We ran HSE06 on r2SCAN geometries on a Ga atom (bonded to 4 O at 1.84 to 1.86 Å) (the lower in coupling of 2 such) in gallium zinc oxide (amorphous, 2 Ga per 1 Zn) (defect-free, melt-quenched sample 3) (remark: such values missed their lab check; a learned potential made the glass) and found that its ⁷¹Ga QCC (C_Q) is 5.6 MHz.